When Cs2NaTa3O9 (P-3m1) is calculated with MACE-MPA-0+D3(BJ) (machine-learned potential), the heat of formation is -2.67 eV per atom.

We ran r2SCAN on NaIn3P2Te2 (P-4m2) and found that its heat of formation is -0.53 eV per atom.

When Zr4CuSnC2 (P-6m2) is calculated with MACE-MPA-0 (machine-learned potential), the heat of formation is -0.63 eV per atom.

We ran r2SCAN-L on ordered Mo2Si0.75Ge0.25 (P422) and found that its heat of formation is -0.17 eV per atom.

When ZrTaGa4Al6 (I-42m) is calculated with PET-OMat-S (machine-learned potential), the heat of formation is -0.20 eV per atom.

When Ga2Al2BP5 (R3m) is calculated with PET-OMAD-S (machine-learned potential), the heat of formation is -0.32 eV per atom.

We ran r2SCAN on Sr2MnO2Cl2 (I4/mmm) and found that its heat of formation is -2.64 eV per atom.

We ran optB88-vdW on TiMoCN (P-6) (remark: doubtful: it includes the strain energy of another functional's geometry) and found that its heat of formation is -0.63 eV per atom.

When Mg2YPd3 (P4/mmm) is calculated with optB88-vdW, the heat of formation is -0.82 eV per atom.

We ran r2SCAN on Ti2RhAl5 (Cmmm) and found that its heat of formation is -0.62 eV per atom.

We ran RPA@r2SCAN on SrCaPCl (P3m1) and found that its heat of formation is -1.87 eV per atom.

When ScZn2BiO6 (R3) is calculated with PBEsol, the heat of formation is -1.78 eV per atom.

When InGaAl2N4 (Cm) is calculated with HSE06, the heat of formation is -0.81 eV per atom.

Experiment gives V2C (phase not stated) a formation enthalpy of -147.4 kJ/mol. We ran PET-OMAD-S (machine-learned potential) on vanadium hemicarbide (V2C) (R-3m) and found that its heat of formation is -0.51 eV per atom.

We ran SevenNet-0 (machine-learned potential) on TiPt5 (Cmmm) and found that its heat of formation is -0.63 eV per atom.

We ran r2SCAN on TiRuCu (I4mm) and found that its heat of formation is -0.29 eV per atom.